crystal  symmetry  case  method  mean lattice thermal conductivity in grains of 20 nm at 300 K by the Boltzmann equation in a learned potential [W/(m K)]
trigonal ordered Mg0.25Zn0.75O  P3m1  temperature: 300, grain: 20  Boltzmann equation in PET-MAD, on a structure that the potential relaxed and DFT didn't  9.24
tetragonal ZnBeSe2  P-4m2  temperature: 300, grain: 20  Boltzmann equation in PET-MAD, on a structure that the potential relaxed and DFT didn't  5.24
HfSnO4  Cmmm  temperature: 300, grain: 20  Boltzmann equation in PET-MAD, on a structure that the potential relaxed and DFT didn't  9.57
ZnAlAsSe  Pmm2  temperature: 300, grain: 20  Boltzmann equation in PET-MAD, on a structure that the potential relaxed and DFT didn't  3.72